C1 Si1 in No. 186, Cr substituting for Si at the Si core of an intrinsic (vacancy-type) Frank partial, polytype 4H, Burgers vector b = 1/4[0001], line sense ⟨11-20⟩, fault lying in (0001), best core structure located, defects 12.3 Å apart along the core by r2SCAN -> nearest-neighbor distance of Cr at the dislocation core, charge state -1 2.03 Å, Löwdin atomic charge of Cr at the dislocation core (defect charge state -1) 0.98 e, Hirshfeld moment on the Cr atom at the dislocation core (q = -1) 2.73 μB, separation between the most favourable binding site and the centre of the dislocation core in charge state -1 1.7 Å, percentage excess in Voronoi volume, in the pristine core, at its preferred site in charge state -1 11.2 %